First-principles data

Calculations on CaCe2N4Th in Cmmm with r²SCAN yield a ΔEf of -1.63 eV per atom.
With GGA-PBEsol, we obtain for the (112) face of In2La4O in I4/mmm a surface formation energy of 0.81 J m⁻².
Calculations on N2O in Pnma with HSE06 yield a calculated direct gap Eg^dir of 7.64 eV.
With linear response in r2SCAN, we obtain for Er2Ni2Sn in P4/mbm an electron-phonon coupling constant λ of 0.386.
Calculations on calcite-type BInO3 with an optimally tuned hybrid (PBE-based) yield a tuned short-range exact-exchange mixing parameter of 29.6 % and a ⟨r²⟩ − ⟨r⟩² of the Wannier function used for tuning of 0.96 Å².
Calculations on hexagonal CdSe with G0W0 from r2SCAN (with r2SCAN's spin-orbit coupling added) yield a calculated min. direct gap (G0W0, incl. SOC) of 1.71 eV and a lowest direct bandgap relative to the fundamental bandgap (one-shot GW with spin-orbit interaction) of 0.00 eV.
With r2SCAN with the coupling to phonons, we obtain for Ca2LaRh in Pnma (spin-orbit: if heavy) an electronic heat capacity coefficient calculated with r2SCAN, after any correction for spin-orbit interaction of 5.91 mJ/(mol K²).
With r²SCAN, we obtain for C6Yb in P6_3/mmc a calculated density of 5.70 g/cc, a decomposition energy ΔEd (compound minus competing phases) of 61 meV atom⁻¹, a cohesive energy (E_coh) of 6.88 eV per atom and a Fermi-level density of states of 0.25 per eV per atom.